DFT results

SevenNet-0 (machine-learned potential) predicts that tetragonal La4O4Pb3Sn (I4mm, #107) has a shear modulus (VRH average) of 15.01 GPa, a polycrystalline Young's modulus (Hill) of 41.03 GPa, a max. Γ phonon freq. (computed cell) of 418.7 cm-1, an energy of mixing ΔE_mix (reference states: LaSnO and LaPbO, both in space group P4/nmm) of 6.404 meV/atom, a Poisson's ratio (Voigt–Reuss–Hill average) of 0.366 and a speed of sound (longitudinal, polycrystalline) of 3.068 km s⁻¹.
PBEsol predicts that a V_N⁰ center (site 1 of 5) in triclinic Al2As3Ga6N5 (P1, #1) (32 atoms/cell) (remark: doubtful: it relaxed to a cell whose proportions differ from the given one's by over 8%) has a density of states within about 0.4 eV of the Fermi energy of 0.156 states/eV per atom.
EAM (force field) gives trigonal CoNi2 (P-3m1, #164) an elastic stiffness coefficient c44 of 66.97 GPa, a Poisson's ratio (Voigt–Reuss–Hill average) of 0.311, a speed of sound (longitudinal, polycrystalline) of 5.640 km s⁻¹, an aggregate shear-wave velocity VS of 2.954 km s⁻¹ and a θD from elastic constants of 442.6 K.
r2SCAN predicts that cubic Nb4SbSe8 (F-43m, #216) has a volume of 23.6 Å³ per atom.
revTPSS predicts that a V_O⁰ center (next to 2 Ir and 1 Mo) in rhombohedral Ir3MoO8 (R-3, #148) (24 atoms/cell) has a density of states within about 0.4 eV of the Fermi energy of 0.395 states/eV per atom.
r2SCAN predicts that a (11-20) slab of hexagonal N4NbTa2Zr (P-6m2, #187) (7.5 Å thick film) has a work function φ of 3.99 eV.
HSE06 gives ScAgGe (P-62m) a density of states within about 0.4 eV of the Fermi energy of 0.140 states/eV per atom.
mBEEF gives orthorhombic Ag2BaSe4V (I222, #23) a magnetic moment per atom of 0.14 μB per atom.
r2SCAN gives a Mg_Ag center (site 1 of 2) in hexagonal Ag6InSb (P-6m2, #187) (sublattice concentration 1/18) (remark: doubtful) a substitutional energy of -0.43 eV.
PBEsol gives the (100) surface of CoNi3 (Imm2) (6.1 Å film) a magnetic moment per atom of 0.99 μB per atom.
LDA predicts that tetragonal BrSbSr2 (I41/amd, #141) has a hole effective mass (harmonic mean over directions) of 0.420 m₀, a shear modulus (VRH average) of 19.64 GPa, a polycrystalline Young's modulus (Hill) of 49.20 GPa, an elastic stiffness coefficient c11 of 93.37 GPa and an elastic stiffness coefficient c12 of 10.38 GPa.
PBEsol gives a Se_I center (3-fold site) in monoclinic BeI3Rb (C2/m, #12) (sublattice concentration 1/18) a theoretical widest gap in the density of states around EF of 2.983 eV and a theoretical gap between the highest occupied and lowest unoccupied levels of 0.505 eV.